{"formula": "MgNi4P2", "sg": "P4_2/mnm", "xc": "DFT (r2SCAN)", "net magnetization [μB per atom]": 0.0}
{"formula": "CaAcAlHfO6", "sg": "Pc", "xc": "DFT (r2SCAN)", "net magnetization [μB per atom]": 0.0}
{"formula": "BiIrMo3O12", "sg": "P2_1/c", "xc": "DFT (r2SCAN)", "net magnetization [μB per atom]": 0.0}
{"formula": "InTi7NbSi15O48", "sg": "P1", "xc": "r2SCANh", "net magnetization [μB per atom]": 0.0}